Relaxed structures from a DFT study of a Ge vacancy near the interface of HfO2 on Ge(001)

They can include metastable forms and reference structures, such as a clean host or a free molecule. Learned potentials proposed many of the starting structures, and made any amorphous part.

A periodic cell (Ge87H4Hf37O86), relaxed in r2SCAN:
214
Lattice="11.3521 0 0 0 11.3521 0 -0.0988 -0.4446 27.7928" pbc="T T T"
Ge 0.311 2.379 0.503
Ge 5.839 7.895 0.524
Ge 11.118 8.692 0.516
Ge 3.259 4.937 0.641
Ge 8.126 5.469 0.562
Ge 2.61 -0.006 0.671
Ge 5.088 3.181 0.666
Ge 8.821 11.184 0.719
Ge 9.806 6.968 1.723
Ge 7.063 9.735 1.737
Ge 4.192 1.322 1.956
Ge 1.439 4.031 1.963
Ge 4.17 6.825 1.964
Ge 10.066 1.337 2.123
Ge 6.902 4.038 2.076
Ge 1.267 9.85 2.068
Ge 11.277 5.55 3.186
Ge 5.657 11.181 3.234
Ge 2.772 8.363 3.31
Ge 8.459 8.374 3.283
Ge 8.464 2.688 3.405
Ge 2.77 2.62 3.471
Ge 5.612 5.543 3.514
Ge 11.321 11.223 3.612
Ge 9.898 4.186 4.736
Ge 1.338 6.93 4.685
Ge 4.235 9.799 4.724
Ge 7.043 1.209 4.764
Ge 7.064 7.03 4.813
Ge 4.186 4.054 4.864
Ge 9.783 9.769 4.852
Ge 1.42 1.293 4.964
Ge 11.302 8.353 6.146
Ge 11.295 2.764 6.228
Ge 2.764 5.549 6.154
Ge 8.49 5.594 6.191
Ge 5.65 8.464 6.242
Ge 5.65 2.605 6.258
Ge 2.896 11.197 6.278
Ge 8.35 11.195 6.316
Ge 4.176 6.988 7.542
Ge 9.85 1.329 7.598
Ge 7.088 4.123 7.572
Ge 1.385 4.187 7.613
Ge 9.902 7.008 7.616
Ge 1.39 9.752 7.559
Ge 4.328 1.169 7.827
Ge 6.862 9.919 7.896
Ge -0.022 -0.121 8.932
Ge 5.641 5.583 8.934
Ge 2.856 2.779 9.034
Ge 2.853 8.433 9.02
Ge 8.479 2.754 9.058
Ge 0.006 5.628 9.072
Ge 8.523 8.477 9.074
Ge 4.524 10.052 9.878
Ge 6.969 1.147 10.122
Ge 1.403 1.316 10.304
Ge 7.081 7.002 10.34
Ge 9.961 4.173 10.409
Ge 4.271 4.22 10.451
Ge 1.408 7.065 10.467
Ge 9.973 9.896 10.498
Ge 2.975 -0.074 11.557
Ge 5.652 8.527 11.632
Ge 5.77 2.707 11.706
Ge 8.567 0.105 11.802
Ge 0.048 2.697 11.799
Ge 8.553 5.68 11.774
Ge 2.789 5.617 11.882
Ge 0.069 8.516 11.972
Ge 4.214 1.383 13.047
Ge 7.077 9.981 13.021
Ge 7.284 4.077 13.098
Ge 1.351 4.163 13.244
Ge 4.234 7.103 13.173
Ge 1.634 10.014 13.204
Ge 9.955 7.045 13.319
Ge 10.078 1.369 13.391
Ge 5.922 5.701 14.244
Ge 5.535 -0.105 14.413
Ge 10.855 5.122 14.508
Ge 8.241 8.43 14.494
Ge 2.727 2.614 14.588
Ge 9.143 3.323 14.574
Ge 3.228 8.823 14.643
O 6.857 7.249 14.676
Ge 0.469 0.208 14.828
O 4.409 10.102 15.262
H 6.308 0.596 15.543
O 1.671 1.428 15.546
O 3.877 3.237 15.692
H -0.035 5.382 15.928
O 5.879 5.296 15.981
O 3.037 5.797 16.244
O 2.587 8.545 16.23
O 8.068 8.889 16.219
O 11.128 10.757 16.19
O 8.723 3.073 16.278
O 8.514 5.993 16.657
Hf 6.65 7.171 16.818
O -0.01 7.94 17.033
O 5.04 8.161 17.154
Hf 4.075 4.511 17.32
O 4.355 0.672 17.449
Hf 7.528 4.226 17.442
Hf 1.87 6.945 17.407
O 8.088 0.6 17.536
O 5.812 3.106 17.491
Hf 4.124 9.887 17.603
O 2.157 10.666 17.601
O 2.366 3.323 17.884
O 0.31 5.661 17.891
Hf 0.331 9.753 17.944
Hf 2.424 1.274 17.972
Hf 6.245 1.228 18.09
Hf 8.156 9.912 18.103
Hf 9.878 6.755 18.177
O 6.173 10.382 18.178
O 5.86 5.701 18.319
O 7.672 7.791 18.501
O 0.493 1.328 18.644
Hf 9.733 1.595 18.604
O 9.957 10.89 18.621
O 2.885 5.651 18.792
O 10.471 3.543 18.928
O 8.321 5.313 18.94
O 1.934 8.365 18.872
O 8.02 2.775 18.973
O 9.989 8.621 19.031
Hf 1.013 4.205 19.136
O 4.072 9.918 19.625
O 2.845 1.084 19.935
Hf 6.798 6.513 19.906
O 5.81 0.974 19.998
O 4.242 3.695 19.994
O 0.62 10.301 20.008
O 10.242 6.144 20.096
O 7.916 10.238 20.15
Hf 9.132 4.161 20.437
O 6.012 8.224 20.544
O 10.035 1.448 20.649
O 1.2 2.905 20.75
Hf 2.458 9.139 20.72
Hf 9.85 9.926 20.694
Hf 3.413 5.416 20.793
Hf 5.867 10.287 20.753
Hf 0.884 0.9 20.892
O 1.313 5.395 20.863
Hf 4.435 2.058 21.047
O 7.874 5.547 21.309
O 3.346 7.377 21.265
O 5.374 5.8 21.427
O 10.483 4.367 21.929
Hf 10.889 6.617 21.938
O 9.413 8.344 21.857
O 8.102 3.13 21.987
O 0.787 8.296 21.951
O 4.144 9.578 22.067
O 1.922 10.829 22.078
O 10.726 10.949 22.263
O 5.322 0.357 22.382
Hf 5.103 7.778 22.394
O 3.118 1.773 22.537
Hf 0.995 3.932 22.521
O 8.063 0.343 22.581
O 3.032 4.449 22.563
Hf 9.422 1.699 22.708
O 5.317 3.15 22.672
Hf 6.77 4.547 22.699
O 6.682 9.291 22.742
O 0.283 1.927 23.048
Hf 3.541 -0.136 23.394
O 9.5 6.391 23.447
O 6.702 6.746 23.351
Hf 0.574 9.718 23.402
O 0.767 5.819 23.46
Hf 8.319 8.15 23.662
Hf 6.687 -0.203 23.943
Hf 3.722 3.254 24.039
O 2.426 9.65 24.226
O 4.542 7.485 24.322
O 9.487 3.35 24.442
O 10.311 8.915 24.406
O 1.639 3.623 24.576
O 7.241 4.646 24.636
O 9.627 0.902 24.688
O 4.875 10.454 24.761
O 2.836 1.346 24.924
O 8.002 9.866 24.911
O 6.97 1.509 25.041
Hf 0.846 1.656 25.036
O 4.671 4.734 24.979
O 0.38 -0.334 25.089
Hf 9.219 5.337 25.106
Hf 5.983 6.282 25.282
Hf 1.367 5.67 25.422
O 8.029 7.014 25.488
Hf 3.588 8.795 25.627
Hf 9.798 10.463 25.614
O 2.144 7.424 25.815
Hf 8.583 2.231 25.853
O 10.914 5.672 26.111
O 10.973 2.272 26.654
O 5.175 7.763 26.687
O 2.425 4.739 26.897
O 8.659 0.402 27.048
O 8.559 4.072 26.956
H 0.426 7.871 27.045
H 5.489 2.346 27.059
O 3.234 9.879 27.279
O 6.662 6.002 27.635
O 9.916 9.598 27.619
O 1.421 0.753 27.669

A periodic cell (Ge87H4Hf37O86, charge -4), relaxed in r2SCAN:
214
Lattice="11.3521 0 0 0 11.3521 0 -0.0988 -0.4446 27.7928" pbc="T T T"
Ge 0.392 2.475 0.495
Ge 8.171 5.521 0.529
Ge 5.884 7.943 0.509
Ge 11.084 8.823 0.465
Ge 2.708 0.09 0.6
Ge 8.773 0.005 0.689
Ge 5.132 3.229 0.678
Ge 3.338 5.02 0.699
Ge 9.83 7.041 1.688
Ge 7.081 9.809 1.709
Ge 4.226 1.385 1.988
Ge 1.487 4.101 1.976
Ge 4.247 6.891 1.998
Ge 1.335 9.928 1.959
Ge 10.132 1.408 2.087
Ge 6.959 4.09 2.053
Ge 11.299 5.619 3.183
Ge 5.686 11.212 3.249
Ge 2.815 8.448 3.286
Ge 8.483 8.43 3.253
Ge 8.498 2.724 3.383
Ge 2.781 2.69 3.505
Ge 5.646 5.548 3.522
Ge 0.079 11.283 3.547
Ge 9.912 4.224 4.725
Ge 1.376 6.997 4.673
Ge 7.003 1.332 4.758
Ge 7.095 7.041 4.778
Ge 9.899 9.81 4.754
Ge 4.17 9.936 4.751
Ge 4.263 4.056 4.919
Ge 1.509 1.277 5.018
Ge 8.473 -0.078 6.104
Ge 2.769 5.561 6.14
Ge -0.003 8.404 6.15
Ge 5.608 8.459 6.109
Ge -0.01 2.8 6.197
Ge 8.485 5.594 6.191
Ge 5.36 2.37 6.426
Ge 3.194 0.183 6.499
Ge 6.96 4.072 7.441
Ge 4.191 7.008 7.545
Ge 1.468 9.912 7.451
Ge 7.071 9.855 7.505
Ge 9.882 1.338 7.565
Ge 9.972 6.96 7.592
Ge 1.492 4.108 7.669
Ge 3.102 2.521 8.759
Ge -0.008 -0.11 8.934
Ge 8.468 2.822 8.938
Ge 5.611 5.538 8.928
Ge 2.73 8.423 8.945
Ge 8.518 8.444 8.931
Ge 0.024 5.555 9.013
Ge 6.287 10.65 9.641
Ge 1.412 1.409 10.248
Ge 7.007 7.038 10.287
Ge 7.028 1.458 10.363
Ge 4.122 4.172 10.373
Ge 9.926 4.168 10.415
Ge 4.118 9.852 10.357
Ge 9.873 9.914 10.428
Ge 1.33 7.05 10.459
Ge 2.709 -0.041 11.722
Ge 8.471 5.678 11.71
Ge 5.52 8.362 11.738
Ge 8.509 0.092 11.835
Ge -0.016 2.658 11.791
Ge 5.62 2.831 11.808
Ge 2.701 5.574 11.849
Ge 11.294 8.502 11.925
Ge 7.001 9.903 12.988
Ge 4.138 1.36 13.137
Ge 7.281 4.081 13.151
Ge 4.153 6.927 13.246
Ge 1.289 4.131 13.263
Ge 9.851 7.013 13.297
Ge 1.446 9.931 13.331
Ge 10.023 1.323 13.44
Ge 5.872 5.615 14.306
Ge 5.481 -0.195 14.4
Ge 10.804 5.122 14.495
Ge 8.142 8.382 14.503
Ge 9.148 3.285 14.624
Ge 3.157 8.718 14.614
Ge 2.624 2.551 14.663
O 6.733 7.215 14.728
Ge 0.259 0.101 14.907
O 4.361 9.991 15.253
H 6.27 0.477 15.554
O 1.507 1.336 15.568
H 11.254 5.432 15.908
O 3.521 2.862 16.136
O 5.852 5.189 16.052
O 2.572 8.462 16.248
O 7.959 8.812 16.252
O 8.767 3.014 16.375
O 2.995 5.639 16.377
O 10.885 10.817 16.37
O 8.449 5.935 16.693
Hf 6.564 7.113 16.849
O -0.013 7.914 17.034
O 4.931 8.035 17.245
O 4.298 0.533 17.33
Hf 1.816 6.906 17.434
O 8.058 0.493 17.473
O 5.782 3.013 17.506
Hf 7.494 4.177 17.458
Hf 3.981 4.405 17.543
Hf 3.988 9.791 17.527
O 2.062 10.648 17.563
Hf 2.405 1.323 17.669
Hf 6.178 1.085 17.928
O 0.243 5.653 17.948
Hf 0.224 9.723 18.032
O 2.195 3.333 18.129
Hf 8.152 9.817 18.136
Hf 9.81 6.725 18.197
O 6.088 10.264 18.192
O 5.81 5.608 18.395
Hf 9.711 1.564 18.471
O 7.598 7.699 18.531
O 0.485 1.222 18.57
O 9.836 8.633 18.844
O 9.833 10.914 18.839
O 2.794 5.677 18.905
O 1.845 8.32 18.911
O 8.03 2.698 18.997
O 10.45 3.477 18.98
O 8.31 5.236 18.976
Hf 0.893 4.272 19.298
O 3.936 9.883 19.561
O 2.873 1.133 19.749
O 5.737 0.966 19.837
O 4.244 3.759 19.88
Hf 6.772 6.431 19.931
O 0.557 10.22 20.062
O 7.738 10.186 20.126
O 10.213 6.154 20.187
Hf 9.049 4.004 20.473
O 5.954 8.16 20.505
Hf 0.99 0.866 20.637
O 10.073 1.377 20.604
Hf 5.73 10.238 20.552
Hf 2.414 9.104 20.744
O 1.242 2.881 20.838
Hf 4.418 2.076 20.887
Hf 3.397 5.435 20.854
Hf 9.578 10.407 20.945
O 1.238 5.45 21.014
O 7.838 5.424 21.338
O 3.343 7.363 21.332
O 5.358 5.782 21.486
O 10.449 3.926 21.925
Hf 10.983 6.744 21.942
O 9.544 8.585 21.899
O 4.186 9.558 22.025
O 2.023 10.846 21.972
O 8.054 3.008 22.058
O 0.901 8.321 22.127
O 5.439 0.331 22.209
O 10.91 -0.13 22.363
O 8.376 0.15 22.36
Hf 5.17 7.769 22.404
O 3.213 1.75 22.472
O 5.34 3.136 22.508
O 3.035 4.393 22.538
Hf 1.009 3.888 22.643
O 6.759 9.224 22.718
Hf 9.675 1.837 22.752
Hf 6.767 4.497 22.776
Hf 3.659 -0.119 23.29
O 0.356 2.054 23.417
O 9.546 6.432 23.362
O 6.778 6.72 23.365
Hf 0.613 9.88 23.443
O 0.663 5.726 23.522
Hf 8.391 8.2 23.64
Hf 6.819 -0.19 23.73
Hf 3.855 3.209 23.98
O 4.606 7.497 24.319
O 2.46 9.857 24.271
O 9.532 3.396 24.426
O 10.357 9.042 24.429
O 9.368 0.951 24.62
O 5.022 10.441 24.609
O 1.875 3.685 24.679
O 7.37 4.594 24.713
O 6.802 1.605 24.761
O 4.876 4.739 24.771
O 3.128 1.393 24.911
O 8 9.891 24.879
O 0.331 -0.171 25.138
Hf 9.353 5.373 25.083
Hf 1.144 1.701 25.276
Hf 6.087 6.315 25.301
Hf 1.461 5.724 25.462
O 8.136 7.025 25.458
Hf 3.68 8.872 25.573
Hf 9.752 10.598 25.61
Hf 8.344 2.369 25.696
O 2.192 7.528 25.674
O 11.001 5.719 26.149
O 11.136 2.431 26.637
O 5.22 7.806 26.654
O 8.631 4.116 26.93
O 2.587 4.962 26.93
H 0.283 8.014 26.933
O 8.554 0.576 26.988
H 5.498 2.403 27.048
O 3.361 9.994 27.19
O 1.589 0.923 27.538
O 6.695 6.04 27.559
O 9.874 9.76 27.578

A periodic cell (Ge87H4Hf37O86, charge -3, net moment 1 μB), relaxed in r2SCAN:
214
Lattice="11.3521 0 0 0 11.3521 0 -0.0988 -0.4446 27.7928" pbc="T T T"
Ge 0.389 2.482 0.494
Ge 8.17 5.525 0.531
Ge 5.879 7.952 0.508
Ge 11.083 8.832 0.465
Ge 2.704 0.09 0.605
Ge 8.768 0.013 0.687
Ge 5.133 3.241 0.689
Ge 3.332 5.027 0.7
Ge 9.83 7.047 1.686
Ge 7.084 9.812 1.715
Ge 4.227 1.388 1.986
Ge 1.484 4.106 1.978
Ge 4.235 6.907 1.993
Ge 1.325 9.939 1.971
Ge 10.119 1.426 2.086
Ge 6.954 4.109 2.068
Ge 11.297 5.625 3.183
Ge 5.689 11.217 3.247
Ge 8.487 8.433 3.258
Ge 2.808 8.459 3.294
Ge 8.492 2.739 3.396
Ge 0.06 -0.053 3.549
Ge 2.785 2.695 3.502
Ge 5.638 5.576 3.522
Ge 9.913 4.238 4.734
Ge 1.371 7.003 4.675
Ge 7.011 1.321 4.766
Ge 7.096 7.056 4.787
Ge 9.889 9.819 4.764
Ge 4.189 9.931 4.755
Ge 4.267 4.068 4.906
Ge 1.506 1.283 5.009
Ge 8.459 -0.094 6.141
Ge 2.779 5.574 6.131
Ge 5.632 8.476 6.144
Ge -0.014 2.799 6.194
Ge 8.475 5.603 6.204
Ge 0.001 8.425 6.155
Ge 5.366 2.372 6.418
Ge 3.206 0.178 6.488
Ge 6.969 4.058 7.454
Ge 4.195 7.016 7.546
Ge 1.493 9.911 7.46
Ge 9.879 1.343 7.57
Ge 1.448 4.163 7.637
Ge 9.92 7.031 7.591
Ge 7.013 9.918 7.596
Ge 5.492 0.092 8.833
Ge 3.041 2.599 8.797
Ge 0.011 -0.102 8.921
Ge 5.618 5.539 8.916
Ge 8.448 2.786 8.966
Ge -0.015 5.601 9.021
Ge 2.77 8.439 8.968
Ge 8.494 8.495 9.005
Ge 7.04 1.312 10.347
Ge 1.442 1.376 10.258
Ge 7.037 7 10.291
Ge 4.242 9.877 10.306
Ge 9.934 4.149 10.4
Ge 4.175 4.162 10.385
Ge 1.363 7.041 10.45
Ge 9.951 9.902 10.448
Ge 2.775 -0.082 11.703
Ge 8.5 5.656 11.723
Ge 5.608 8.39 11.715
Ge 8.555 0.036 11.843
Ge 0.025 2.667 11.783
Ge 5.667 2.763 11.78
Ge 2.736 5.568 11.847
Ge -0.012 8.472 11.947
Ge 7.039 9.906 13.038
Ge 4.147 1.357 13.132
Ge 7.264 4.073 13.13
Ge 4.18 6.979 13.206
Ge 1.315 4.135 13.274
Ge 9.877 6.995 13.311
Ge 1.472 9.936 13.32
Ge 10.029 1.338 13.402
Ge 5.878 5.632 14.288
Ge 5.493 -0.181 14.412
Ge 10.808 5.095 14.507
Ge 8.175 8.363 14.521
Ge 9.118 3.283 14.601
Ge 3.175 8.737 14.611
Ge 2.622 2.536 14.663
O 6.756 7.211 14.717
Ge 0.252 0.084 14.894
O 4.384 9.994 15.252
O 1.48 1.336 15.544
H 6.292 0.485 15.559
H 11.251 5.377 15.928
O 5.838 5.194 16.024
O 3.512 2.838 16.136
O 2.586 8.453 16.231
O 8.735 3.007 16.338
O 7.976 8.803 16.253
O 10.881 10.798 16.349
O 2.991 5.626 16.363
O 8.451 5.925 16.683
Hf 6.565 7.104 16.847
O 0 7.908 17.02
O 4.939 8.037 17.231
O 4.304 0.53 17.334
Hf 1.822 6.901 17.425
O 8.067 0.487 17.481
O 5.776 3.011 17.495
Hf 7.49 4.169 17.458
Hf 3.976 4.396 17.538
Hf 3.995 9.791 17.538
O 2.065 10.644 17.542
Hf 2.407 1.316 17.678
Hf 6.187 1.085 17.939
O 0.248 5.647 17.936
Hf 0.23 9.713 18.029
O 2.192 3.329 18.125
Hf 8.156 9.81 18.143
Hf 9.813 6.712 18.191
O 6.092 10.263 18.189
O 5.819 5.602 18.375
Hf 9.716 1.551 18.49
O 7.594 7.695 18.527
O 0.484 1.21 18.566
O 9.842 8.617 18.83
O 9.84 10.898 18.845
O 2.8 5.674 18.896
O 1.858 8.322 18.896
O 8.025 2.698 18.982
O 10.447 3.472 18.973
O 8.311 5.235 18.97
Hf 0.89 4.269 19.296
O 3.939 9.883 19.565
O 2.873 1.129 19.744
O 5.74 0.963 19.844
O 4.245 3.754 19.875
Hf 6.769 6.427 19.928
O 0.572 10.214 20.055
O 7.739 10.18 20.128
O 10.219 6.141 20.181
Hf 9.051 4.008 20.471
O 5.954 8.156 20.505
Hf 0.993 0.858 20.642
O 10.067 1.374 20.603
Hf 5.732 10.234 20.562
Hf 2.414 9.1 20.744
O 1.239 2.875 20.833
Hf 3.397 5.43 20.85
Hf 4.421 2.076 20.891
O 1.241 5.446 21.009
Hf 9.574 10.404 20.956
O 7.84 5.429 21.334
O 3.342 7.357 21.329
O 5.359 5.777 21.479
O 10.449 3.927 21.921
Hf 10.981 6.739 21.941
O 9.543 8.581 21.899
O 4.184 9.553 22.028
O 2.023 10.842 21.973
O 8.054 3.01 22.051
O 0.899 8.318 22.125
O 5.437 0.328 22.213
O 10.913 -0.132 22.359
O 8.375 0.148 22.361
Hf 5.166 7.764 22.404
O 3.21 1.748 22.471
O 5.341 3.136 22.51
O 3.037 4.389 22.535
Hf 1.011 3.886 22.639
O 6.756 9.223 22.716
Hf 9.671 1.839 22.754
Hf 6.77 4.497 22.772
Hf 3.656 -0.12 23.293
O 0.352 2.054 23.414
O 9.544 6.431 23.362
O 6.773 6.715 23.365
Hf 0.611 9.876 23.444
O 0.662 5.724 23.517
Hf 8.387 8.198 23.641
Hf 6.814 -0.194 23.735
Hf 3.854 3.208 23.982
O 4.602 7.496 24.321
O 2.456 9.856 24.275
O 9.526 3.395 24.424
O 10.352 9.044 24.43
O 9.358 0.953 24.622
O 5.018 10.438 24.613
O 1.873 3.685 24.676
O 7.364 4.588 24.713
O 6.79 1.606 24.76
O 4.867 4.738 24.783
O 3.123 1.392 24.911
O 7.996 9.887 24.882
O 0.326 -0.169 25.137
Hf 9.35 5.373 25.082
Hf 1.14 1.704 25.27
Hf 6.081 6.313 25.3
Hf 1.457 5.723 25.458
O 8.131 7.021 25.459
Hf 3.676 8.872 25.575
Hf 9.747 10.6 25.608
Hf 8.329 2.375 25.69
O 2.188 7.526 25.677
O 10.998 5.721 26.148
O 11.139 2.437 26.638
O 5.222 7.811 26.654
O 8.623 4.117 26.935
O 2.581 4.96 26.932
H 0.289 8.023 26.935
O 8.545 0.579 26.989
H 5.511 2.42 27.062
O 3.351 9.986 27.201
O 1.581 0.921 27.55
O 6.691 6.046 27.572
O 9.873 9.769 27.584

A periodic cell (Ge87H4Hf37O86, charge -2), relaxed in r2SCAN:
214
Lattice="11.3521 0 0 0 11.3521 0 -0.0988 -0.4446 27.7928" pbc="T T T"
Ge 11.082 8.838 0.443
Ge 0.405 2.481 0.487
Ge 8.18 5.528 0.525
Ge 5.885 7.954 0.501
Ge 2.711 0.082 0.6
Ge 8.767 0.023 0.676
Ge 5.148 3.24 0.681
Ge 3.345 5.022 0.687
Ge 9.838 7.05 1.674
Ge 7.092 9.815 1.705
Ge 4.236 1.387 1.972
Ge 1.499 4.103 1.972
Ge 4.24 6.905 1.98
Ge 1.323 9.934 1.958
Ge 10.127 1.427 2.073
Ge 6.966 4.115 2.061
Ge 11.307 5.623 3.169
Ge 8.493 8.436 3.245
Ge 5.694 11.216 3.233
Ge 2.805 8.45 3.274
Ge 8.507 2.745 3.381
Ge 0.061 -0.056 3.536
Ge 2.8 2.691 3.493
Ge 5.648 5.583 3.508
Ge 7.021 1.329 4.739
Ge 9.925 4.241 4.724
Ge 1.373 6.998 4.664
Ge 4.184 9.925 4.726
Ge 7.105 7.061 4.775
Ge 9.889 9.819 4.752
Ge 4.283 4.071 4.886
Ge 1.516 1.275 4.991
Ge 8.461 -0.082 6.128
Ge 2.796 5.575 6.119
Ge 0.003 8.424 6.143
Ge 5.622 8.476 6.127
Ge -0.008 2.785 6.184
Ge 8.482 5.606 6.195
Ge 5.391 2.378 6.392
Ge 3.216 0.157 6.469
Ge 6.977 4.063 7.436
Ge 1.493 9.909 7.441
Ge 4.196 7.021 7.539
Ge 9.878 1.345 7.564
Ge 1.47 4.146 7.606
Ge 9.922 7.036 7.572
Ge 6.984 9.947 7.561
Ge 0.007 -0.109 8.904
Ge 5.472 0.092 8.886
Ge 3.016 2.626 8.908
Ge 5.628 5.546 8.9
Ge 8.449 2.794 8.954
Ge -0.01 5.596 9.026
Ge 2.76 8.436 8.957
Ge 8.481 8.512 9.004
Ge 1.418 1.347 10.28
Ge 7.04 1.337 10.347
Ge 7.037 7.006 10.281
Ge 4.213 9.867 10.315
Ge 9.932 4.149 10.394
Ge 4.207 4.194 10.409
Ge 1.361 7.042 10.444
Ge 9.95 9.906 10.439
Ge 2.762 -0.092 11.73
Ge 8.501 5.665 11.723
Ge 5.619 8.393 11.718
Ge 8.55 0.031 11.839
Ge 0.019 2.68 11.794
Ge 5.675 2.772 11.801
Ge 2.725 5.58 11.856
Ge -0.017 8.474 11.95
Ge 7.038 9.911 13.041
Ge 4.143 1.36 13.134
Ge 7.267 4.089 13.131
Ge 4.179 6.989 13.204
Ge 1.316 4.14 13.281
Ge 9.876 6.999 13.312
Ge 1.456 9.931 13.335
Ge 10.019 1.342 13.399
Ge 5.878 5.643 14.29
Ge 5.49 -0.177 14.416
Ge 10.806 5.101 14.514
Ge 8.174 8.366 14.528
Ge 9.112 3.292 14.6
Ge 3.169 8.74 14.617
Ge 2.616 2.535 14.669
O 6.757 7.216 14.711
Ge 0.242 0.086 14.905
O 4.38 9.997 15.241
O 1.468 1.34 15.536
H 6.297 0.485 15.555
H 11.254 5.377 15.936
O 5.832 5.196 16.016
O 3.515 2.836 16.129
O 2.588 8.45 16.231
O 8.718 3.007 16.321
O 7.979 8.804 16.251
O 2.988 5.623 16.357
O 10.87 10.799 16.352
O 8.451 5.922 16.677
Hf 6.564 7.102 16.851
O 0.003 7.907 17.016
O 4.941 8.042 17.218
O 4.307 0.53 17.335
Hf 1.821 6.898 17.425
O 8.07 0.485 17.485
O 5.771 3.011 17.492
Hf 7.485 4.165 17.463
Hf 3.972 4.394 17.539
Hf 3.999 9.793 17.547
O 2.064 10.642 17.533
Hf 2.408 1.31 17.694
Hf 6.191 1.086 17.947
O 0.246 5.641 17.927
Hf 0.233 9.708 18.036
O 2.188 3.327 18.117
Hf 8.157 9.808 18.148
Hf 9.813 6.706 18.189
O 6.092 10.265 18.185
O 5.821 5.601 18.367
Hf 9.718 1.543 18.502
O 7.591 7.694 18.525
O 0.483 1.203 18.57
O 9.842 8.611 18.823
O 2.798 5.672 18.892
O 1.859 8.321 18.894
O 9.84 10.891 18.855
O 8.02 2.697 18.976
O 10.444 3.468 18.969
O 8.309 5.236 18.969
Hf 0.887 4.266 19.293
O 3.94 9.882 19.569
O 2.871 1.123 19.745
O 5.741 0.96 19.849
O 4.242 3.751 19.866
Hf 6.767 6.425 19.93
O 0.581 10.211 20.055
O 7.735 10.174 20.129
O 10.222 6.134 20.177
Hf 9.052 4.01 20.471
O 5.951 8.152 20.505
O 10.065 1.375 20.605
Hf 5.731 10.231 20.57
Hf 0.99 0.854 20.652
Hf 2.412 9.096 20.748
O 1.239 2.872 20.828
Hf 3.397 5.427 20.847
Hf 4.421 2.076 20.89
O 1.241 5.443 21.008
Hf 9.565 10.401 20.965
O 7.839 5.428 21.335
O 3.341 7.353 21.329
O 5.358 5.773 21.476
O 10.45 3.928 21.918
Hf 10.982 6.737 21.938
O 9.539 8.577 21.899
O 4.179 9.547 22.032
O 2.021 10.839 21.979
O 8.056 3.009 22.052
O 0.897 8.316 22.127
O 5.434 0.322 22.215
O 10.912 -0.133 22.359
O 8.371 0.144 22.359
Hf 5.164 7.758 22.404
O 3.21 1.745 22.469
O 5.342 3.134 22.499
O 3.04 4.385 22.53
Hf 1.014 3.886 22.634
O 6.753 9.218 22.716
Hf 9.671 1.84 22.751
Hf 6.769 4.493 22.773
Hf 3.654 -0.124 23.295
O 0.353 2.052 23.405
O 9.544 6.431 23.359
O 6.773 6.706 23.368
Hf 0.608 9.874 23.447
O 0.659 5.722 23.518
Hf 8.386 8.197 23.642
Hf 6.811 -0.194 23.737
Hf 3.859 3.202 23.976
O 4.602 7.489 24.323
O 2.45 9.859 24.285
O 9.537 3.395 24.423
O 10.345 9.048 24.43
O 9.329 0.96 24.616
O 5.016 10.431 24.614
O 1.878 3.684 24.67
O 7.376 4.566 24.719
O 6.762 1.612 24.751
O 4.881 4.731 24.769
O 3.125 1.389 24.911
O 7.988 9.884 24.884
O 0.313 -0.16 25.133
Hf 9.362 5.374 25.076
Hf 1.144 1.707 25.26
Hf 6.084 6.308 25.298
Hf 1.46 5.722 25.453
O 8.133 7.012 25.459
Hf 3.679 8.869 25.57
Hf 9.736 10.611 25.6
Hf 8.301 2.398 25.668
O 2.189 7.523 25.679
O 11.004 5.724 26.152
O 11.164 2.451 26.639
O 5.228 7.808 26.65
O 8.633 4.117 26.937
O 2.594 4.952 26.922
H 0.287 8.032 26.913
O 8.535 0.59 26.986
H 5.532 2.417 27.056
O 3.366 9.972 27.212
O 1.586 0.909 27.551
O 6.698 6.048 27.578
O 9.869 9.775 27.58
